orthorhombic MoP2 (100) [#36] (9.4 Å thick layer) was studied in LDA (remark: doubtful: it includes the strain energy of another functional's geometry), where its surface energy per unit area equals 2.72 J m-2.
Within PBEsol, the point defect Ag_{Cu} in stannite-type Cu2ZnSnSe4 (on 1 of 8 sublattice sites) is found to have a substitution energy of 0.32 eV.
orthorhombic ZrVCo [#74] was studied in LDA, where its DOS within ~0.4 eV of EF equals 1.155 states/eV per atom.
Within r2SCAN, the (11-20) surface of InSn [P-6m2] (4.9 Å film) (remark: doubtful) is found to have a DOS within ~0.2 eV of EF of 0.606 states/eV per atom.
Within MACE-MPA-0 (machine-learned potential), the point defect P_{Se} in tetragonal Co3Se4 [#141] (on 1 of 16 sublattice sites) is found to have a substitution energy of 0.05 eV.
Within MS0, the point defect Va_{Al} (q = 0) in rhombohedral AlB4P3As2 [#160] (relative to the pure elements, supercell of 70 atoms) (remark: doubtful: it includes the strain energy of another functional's geometry) is found to have an E_form of 1.01 eV.
The point defect Cd_{Mg} (12-fold site) in tetragonal Mg2Ge [#129] (on 1 of 16 sublattice sites) was studied in SOGGA11, where its DOS within ~0.4 eV of EF equals 0.222 states/eV per atom.
Within r2SCAN, the point defect Va_{Ir} (q = 0) in tetragonal Ir2RhAl3 [#123] (relative to the pure elements, supercell of 24 atoms) is found to have an E_form of 1.93 eV.
Within SCAN+rVV10, Fe substituting for Cu in chalcopyrite CuAlS2 [I-42d] (1 in 8) is found to have a net spin magnetic moment per cell of 3 μ_B and a largest atomic spin magnetic moment of 2.659 μ_B.
Within PET-OMAD-S (machine-learned potential), Bi substituting for Sb in Au2In2SnSb [P-4m2] (1 in 4) is found to have a substitution energy of 0.00 eV.
trigonal AgCu2 (11-20) [#164] (6.7 Å thick layer) was studied in PBEsol, where its surface energy per unit area equals 1.40 J m-2.
Within PET-OMat-S+D3(BJ) (machine-learned potential), a neutral Cl interstitial in ZrSHCl [R3m] (28-atom cell, from the pure elements) is found to have an E_form of 2.02 eV.